| Compound | Symmetry | Functional | Remark | Mixing energy relative to Si and Ge in the Fd-3m structure [meV per atom] |
|---|---|---|---|---|
| zinc-blende Si₀.₅Ge₀.₅ | - | DFT-LDA | doubtful: it includes the strain energy of another functional's geometry | 13.59 |
| SiGe7 | P-43m | WC | doubtful: it includes the strain energy of another functional's geometry | 7.009 |